Simulation summary

With r2SCAN, we obtain for TiPt5Be4 (space group P4/mmm) an avg. Bader charge (Ti) of 1.42 e, an avg. Bader charge (Pt) of -1.59 e and an avg. Bader charge (Be) of 1.63 e.